We ran rev-vdW-DF2 on CH3OH on Cp-precovered Rh(211) (1.7 Cp/nm²) (periodic surface cell of 1.78 square nanometres) (remark: the search may have missed a lower arrangement of the layer) and found that its q_Bader(ads) is 0.00 e, its Δφ on adsorption is -0.11 eV and its harmonic ν_max of the adsorbate is 3265 cm^-1.
We ran rev-vdW-DF2 on CH3CCHCCH2* on Al-terminated RuAl(100) precovered with 7.4 Al*/nm² (periodic surface cell of 1.07 square nanometres) and found that its q_Bader(ads) is -2.59 e, its Δφ on adsorption is 0.00 eV and its harmonic ν_max of the adsorbate is 2949 cm^-1.
We ran rev-vdW-DF2 on atomic H on Cp-precovered Ir(111) (1.9 Cp/nm²) (periodic surface cell of 1.61 square nanometres) (remark: the layer has a lower arrangement that the search missed) and found that its q_Bader(ads) is -0.11 e, its Δφ on adsorption is 0.01 eV and its harmonic ν_max of the adsorbate is 2084 cm^-1.
We ran rev-vdW-DF2 on O3 on the TMM-covered Ru(0001) surface (2.0 TMM nm⁻²) (1.02 nm² cell, tmm: trimethylenemethane) (remark: an adsorbed state may be short-lived; it may split as it lands) and found that its q_Bader(ads) is -0.97 e, its Δφ on adsorption is 0.35 eV and its harmonic ν_max of the adsorbate is 766 cm^-1.
We ran rev-vdW-DF2 on MoO2Br2 adsorbed on the Mo-precovered (19.4 nm⁻²), Si-terminated (112) surface of tetragonal MoSi2 (periodic surface cell of 1.24 square nanometres) (remark: the surface itself rearranges; an adsorbed state may be short-lived; it may split as it lands) and found that its q_Bader(ads) is -2.34 e, its Δφ on adsorption is 0.42 eV and its harmonic ν_max of the adsorbate is 555 cm^-1.
We ran rev-vdW-DF2 on CHOH on Mo(110) with 3.6 preadsorbed PF3 per nm² (periodic surface cell of 1.12 square nanometres) and found that its q_Bader(ads) is -0.73 e, its Δφ on adsorption is -0.11 eV and its harmonic ν_max of the adsorbate is 3474 cm^-1.
We ran rev-vdW-DF2 on CH3CH(CH3)NH on the Al-terminated (100) surface of NiAl and found that its q_Bader(ads) is -0.92 e, its Δφ on adsorption at 1.0 nm² per adsorbate is -0.56 eV and its harmonic ν_max of the adsorbate is 3219 cm^-1.
When SiH3 adsorbed on Ru/Si-terminated CsCl-type RuSi(110) precovered with 16.5 Ru per nm² (0.97 nm² cell) is calculated with rev-vdW-DF2 (remark: the program warned about an electronic state), the q_Bader(ads) is 0.28 e, the Δφ on adsorption is -0.11 eV and the harmonic ν_max of the adsorbate is 2095 cm^-1.